[ωB97M-V/SMD//B3LYP-D4] first intermediate (IM1) of the aqueous Y(OH)F(H2O)-OY(OH)2(H2O) + H3PO4 reaction (Y–O cleavage, Y2O3 cluster model), 3 further explicit waters, etchant at 1 mol/L, a path on which the metal first binds the new group; at this point: with the bond whole and a new group other than water on the metal: Y-O Wiberg bond order (bond to the leaving group) = 0.46, intrinsic atomic orbital (IAO) charge on the Y center = 1.47 e, IAO charge on the leaving O = -0.82 e
[transition-state theory on ωB97M-V//r2SCAN+rVV10] Si(100)-(2×1) with H-Si-Si-H surface dimers (one H per dimer atom), reaction Si-H* + Ru(tmm)(CO)3 → Si-Ru(CO)3(tmm·H)* (Ru(tmm)(CO)3 = tricarbonyl(trimethylenemethane)ruthenium), A = 1.18 nm², P = 10 Pa (remark: r2SCAN+rVV10 missed its lab check on sticking probabilities; from a constrained structure, not a true saddle; with estimated vibrations): Arrhenius activation energy E_a with the adsorbed state as initial state, T = 250 °C = 1.83 eV, log10 of the forward rate constant from the adsorbed state (s⁻¹) at 250 °C = -3.8, common logarithm of the rate coefficient for the reverse process (per second) at 250 °C = -6.5, base-10 logarithm of the per-site forward rate in s⁻¹ at 250 °C, assuming no reverse reaction = -13.0
[ωB97M-V//r2SCAN+rVV10 with a CCSD(T) cluster correction] hydroxylated α-cristobalite SiO2(101) with 4.9 single silanols per nm², reaction O-SiMe2(NMe2)* + H → O-SiMe(NMe2)(CH2)* + H2 (hydrogen abstraction by a radical; following O-H* + SiMe2(NMe2)2 → O-SiMe2(NMe2)* + HNMe2; the grafted Si is bonded to one O of the surface), surface cell area 1.63 nm² (remark: not checked against measurements): barrier height referenced to the adsorbed state = 0.51 eV, relative energy of the transition state (zero = separated reactants) = 0.51 eV, reverse activation barrier measured from the adsorbed final state = 0.63 eV, energetic span δE, max(E_j − E_i) with state j after state i, desorption included = 0.51 eV
[DFT-PBEsol] Rh (space group Fm-3m), step edge parallel to [010] between (100) terraces, unreconstructed monatomic step, vicinal (301) surface, terrace width 5.7 Å, Rh atom with coordination number 11 (cutoff 3.20 Å): displacement Δz from the ideal bulk site along the outward normal of the vicinal surface = 0.02 Å, mean signed deviation of bond lengths from their bulk values = -0.7 %, occupied d-band center relative to the Fermi level = -2.99 eV